Task: estimate the r²SCAN result for Be₄FeMn [#164].
Answer: heat of formation -0.24 eV per atom

Q: What does r2SCAN+U give for YFe2O4 [P21/m]?
A: The mean atomic volume is 12.6 Å³ per atom.

Q: What does r²SCAN give for NiSr₃H₂O₃ [#25]?
A: The magnetic moment per atom is 0.00 Bohr magnetons per atom.

Task: estimate the r²SCAN result for MnBeF₄ [#63].
Answer: magnetic moment per atom 0.00 Bohr magnetons per atom

Q: What does r2SCAN fit to orders give for MnPb₃S₄ [#129] (transition: Néel)?
A: The Curie–Weiss temperature Θ_CW from exchange parameters fitted to magnetic orderings is -2175 K, the magnon bandwidth W from a fit to the energies of magnetic configurations is 132 meV and the spin-wave speed c from a spin model fitted to the energies of magnetic orderings is 39.5 km/s.

Task: estimate the r2SCAN+U+rVV10 result for VKCl₃ [#194].
Answer: mean atomic volume 24.3 Å³ per atom

Task: estimate the r²SCAN result for ZnMn₂LiN [#123].
Answer: heat of formation -0.42 eV per atom

Task: estimate the r2SCAN+U with independent particles and HSE06's gap, at long wavelengths result for lanthanum chromate(V) [#180] (gap: HSE06, wavelength: 589, thickness: 500).
Answer: long-wavelength refractive index (IPA) 1.93 and long-wavelength birefringence in the independent-particle approximation 0.144

Q: What does r2SCAN+rVV10 give for Ni₆Se₅F [#35]?
A: The largest atom-resolved magnetic moment is 0.76 μ_B, the saturation magnetization is 0.00 T, the abs(P(E_F)) is 0.0 % and the E(lowest non-FM order) − E(FM) is -9 meV per magnetic atom.

Q: What does r²SCAN give for RbInH2 [I41/amd]?
A: The heat of formation is -0.21 eV per atom.

Q: What does HSE06 give for LiAgS [Fddd]?
A: The theoretical bandgap energy is 1.71 eV.

Task: estimate the r2SCAN+rVV10 result for defect chalcopyrite cadmium selenogallate.
Answer: density 5.28 g cm⁻³, energy relative to the most stable decomposition products -18 meV atom⁻¹ and cohesive energy of the solid 3.33 eV per atom
When it is measured, the density is 5.32 g/cm³ (defect chalcopyrite).